{"compound": "copper", "space_group": "Fm-3m", "system": "Pt impurity on the (111) surface, unreconstructed stepped (332) surface, 11.7 Å wide terraces, close-packed B steps with triangular microfacets, one first-layer Cu at the step bottom replaced by Pt every 7.6 Å along the step", "method": "PBEsol", "remark": "converged only to about 0.04 eV", "work function change relative to the clean surface [eV]": 0.06}
{"compound": "iridium", "space_group": "Fm-3m", "system": "Al impurity on the (111) surface, substitutional Al in the Ir edge row of a close-packed step (type B, triangular microfacet), Al–Al spacing 8.1 Å along the step, unreconstructed vicinal (332) with 12.5 Å terraces", "method": "PBEsol", "remark": "converged only to about 0.04 eV", "work function change relative to the clean surface [eV]": -0.16}
{"compound": "aluminium", "space_group": "Fm-3m", "system": "Cl adatom on the (111) surface, Cl adsorption midway between close-packed steps (type B, triangular microfacet), 1-fold coordinated by terrace Al, Cl–Cl spacing 8.5 Å in the step direction, unreconstructed vicinal (332) with 13.1 Å terraces", "method": "PBEsol", "remark": "converged only to about 0.04 eV", "work function change relative to the clean surface [eV]": 0.40}